Simulation summary

Crystal & Space group & Theory & Result \\
\hline
SrCaGa2 & Cmcm & r²SCAN & nearest-neighbour spacing d(Ga–Ga) 2.57 Å; shortest Ca–Ga bond length 3.22 Å; shortest Sr–Ga bond length 3.31 Å \\
C10H14AuF3N5O2P & No. 2 & r2SCAN+rVV10 & shortest N–H bond length 1.01 Å; shortest C–H bond length 1.09 Å; shortest C–O bond length 1.24 Å; shortest C–N bond length 1.33 Å; shortest C–F bond length 1.34 Å; shortest C–P bond length 1.81 Å \\
Zn3CuPt4Ba2 & No. 115 & r²SCAN & shortest Pt–Zn bond length 2.56 Å; shortest Pt–Cu bond length 2.59 Å; shortest Ba–Pt bond length 3.33 Å \\
VBaLiF6 & No. 5 & r2SCAN+U & shortest V–F bond length 1.93 Å; shortest Li–F bond length 2.02 Å; shortest Ba–F bond length 2.59 Å \\
V2Cu2O7 & No. 15 & r²SCAN & shortest V–O bond length 1.66 Å; shortest Cu–O bond length 1.89 Å \\
HfRbCsSe3 & No. 15 & r2SCAN+rVV10 & shortest Hf–Se bond length 2.50 Å; shortest Rb–Se bond length 3.24 Å; shortest Cs–Se bond length 3.65 Å \\
Cu2MgV2O8 & P21/c & r²SCAN & shortest V–O bond length 1.66 Å; shortest Cu–O bond length 1.89 Å; shortest Mg–O bond length 2.04 Å \\
ordered Hg1.75Cd0.25H3 & No. 2 & r²SCAN & nearest-neighbour spacing d(H–H) 0.75 Å; shortest Hg–H bond length 2.87 Å; shortest Hg–Cd bond length 3.06 Å \\